hexagonal MoP (P-6m2, no. 187), Os incorporated on the Mo sublattice (Os_{Mo}) by DFT (r2SCAN) (remark: not checked against measurements) => solution energy (against bulk Os and bulk Mo) 1.48 eV
amorphous Ru37Ta37N26 with one added K atom, optimized from starting points in the largest free-volume pockets, avg. over sites by DFT (r2SCAN) (remark: not checked against measurements; a learned potential made the glass) => solution energy (against bulk K) 2.73 eV
Ni2Al3 (P-3m1), Sn on Al's site, the lowest of the inequivalent sites by DFT (r2SCAN) (remark: not checked against measurements) => solution energy (against bulk Sn and bulk Al) 0.69 eV
amorphous Cu50Zr50 with one added Re atom, optimized from starting points in the largest free-volume pockets, avg. over sites by RPBE on r2SCAN geometries (remark: not checked against measurements; a learned potential made the glass) => solution energy (against bulk Re) 0.24 eV, solution energy at the easiest hop's saddle (against bulk Re) 1.00 eV